* AlFe2Ga5 (space group P21): DFT (r2SCAN) site magnetic moment (max.) 0.15 μ_B, spontaneous magnetization 0.00 T
* CrNaNiO8P2 (space group Cm): r2SCAN+U site magnetic moment (max.) 2.41 μ_B, spontaneous magnetization 0.00 T, energy change from FM to the most stable non-FM ordering -4 meV per magnetic atom
* LiFe2Ga2RhO8 (space group P43212): r2SCAN+U site magnetic moment (max.) 3.78 μ_B, spontaneous magnetization 0.00 T, energy change from FM to the most stable non-FM ordering -20 meV per magnetic atom
* FeN2Pr (space group Cmcm): DFT (r2SCAN) (remark: 4f moments left out) site magnetic moment (max.) 2.95 μ_B, spontaneous magnetization 0.00 T, energy change from FM to the most stable non-FM ordering -647 meV per magnetic atom